Simulation summary

Q: What does HSE give for the (11-20) surface plane of rhombohedral CdGaAsS [R3m] (film 12.1 angstroms in thickness)?
A: The computed smallest direct gap is 2.040 eV.